DFT results

With r2SCAN ΔSCF on r2SCAN+rVV10 geometries, we obtain for a C atom (in C7H19HfN2O; bonded to 3 H and O) of the adsorbed product of the step O-Hf(NEtMe)3* + MeOH → O-Hf(NEtMe)2(OMe)* + HNEtMe (earlier: Hf(NEtMe)4 binds at O-H and loses NEtMe as HNEtMe) on α-cristobalite SiO<sub>2</sub>(101) with 4.9 Q³ silanols/nm² (coverage 0.61 per nm²) (remark: its lab check passed, but had no case like this; the product may have lower forms) a C 1s binding energy (referenced to the vacuum level of the adsorbate-free surface, calibrated to one measured line) of 291.63 eV.